First-principles data

formula	space group	case	experiment	theory	remark	result
HfS₂ (hafnium(IV) sulfide)	R3̄m	2D form, 3 layers thick	-	rVV10	-	E_vac − E_VBM 6.51 eV
TiRu3RhAl3	P4mm	-	-	DFT (PBEsol)	-	Hill shear modulus 113.2 GPa; E_VRH 290.0 GPa; elastic tensor component C11 366.7 GPa; elastic tensor component C12 149.2 GPa; elastic tensor component C13 145.4 GPa; elastic tensor component C33 366.6 GPa
Pb3 S1 Zr5	P6₃/mcm	P(S), 1/4 substitution	-	DFT (r2SCAN)	-	unit-cell edge length a 8.658 Å; c lattice constant 6.061 Å; average nearest-neighbor distance at the 6-coordinate dopant site 2.620 Å; relative change in volume per atom 0.217 %
As1 Sb3 Zr5	P6₃/mcm	In(Sb), 1/12 substitution	-	DFT (r2SCAN)	-	energy of substitution 0.31 eV
Se4 Sn1 Zr1	I4̄	I(Se), 1/20 substitution	-	SCAN+rVV10	-	calculated widest gap in the density of states around E_F 0.989 eV; calculated E_gap (HOMO-LUMO) 0.000 eV
Ge6 Ta2 W1	C222	(001) surface plane, film 13.4 angstroms in thickness	-	SCAN+rVV10	-	electronic density of states near the Fermi level (within about 0.2 eV) 0.542 states/eV per atom
Li3 Na2 O4 Ru1	C2	-	-	SevenNet-0 (machine-learned potential)	-	average volume per atom 12.0 A^3/atom
TiZrO	P3m1	-	-	DFT (r2SCAN)	-	electronic density of states near the Fermi level (within about 0.4 eV) 0.372 states/eV per atom; Hill shear modulus 103.0 GPa; E_VRH 259.1 GPa; elastic tensor component C11 321.1 GPa; elastic tensor component C12 86.39 GPa; elastic tensor component C13 118.9 GPa
Cu₂O (red copper oxide)	Cmcm	(100) surface plane, film 11.0 angstroms in thickness	-	MACE-MPA-0 (machine-learned potential)	-	surface energy per unit area 0.32 J m⁻²
B2 PtAl	-	-	-	PET-OMat-S (machine-learned potential)	-	compression modulus 182 GPa
Ru2Rh3Pt4	C2/m	(100) surface, 16.4 Å film	-	r2SCAN+SOC	doubtful: it includes the strain energy of another functional's geometry	surface energy per unit area 2.90 J m⁻²
Nb3W9S16Cl2Te6	Cm	far pair	-	DFT (r2SCAN)	doubtful: it includes the strain energy of another functional's geometry	pair interaction energy E_int (negative values indicate attraction) -1.167 eV
body-centered tetragonal elemental tin	I4/mmm	(101) surface plane, film 12.8 angstroms in thickness	Sn (I41/amd): mean surface energy 0.69 J/m²	DFT (PBEsol)	doubtful	surface energy per unit area 0.47 J m⁻²
N1 Nb2 Zr1	P4/nmm	(100) surface plane, film 8.2 angstroms in thickness	-	r2SCAN+SOC	-	vacuum work function 3.35 eV
Al3 B1 Co8	P422	-	-	MACE-MPA-0 (machine-learned potential)	-	compression modulus 164 GPa
Ca8RhAg2	C2/m	(110) surface, 10.0 Å film	-	PET-OMat-S (machine-learned potential)	-	surface energy per unit area 0.37 J m⁻²